Calculated properties

We ran PET-OMAD-S (machine-learned potential) on Au5Cu6Zn (Immm) and found that its mean atomic volume is 13.9 Å3/atom.
When Ca6IrAg5 (C2/m) is calculated with DFT-r2SCAN, the density of states within about 0.4 eV of the Fermi energy is 0.545 states/eV per atom.
When a neutral Be-site vacancy (site 2 of 2) in Be2Ru (P63/mmc, No. 194) (36-atom cell) is calculated with DFT-HSE06, the density of states within about 0.4 eV of the Fermi energy is 0.482 states/eV per atom.
We ran r²SCAN+SOC on V4NiGa (Cmmm, No. 65) and found that its density of states within about 0.2 eV of the Fermi energy is 0.671 states/eV per atom.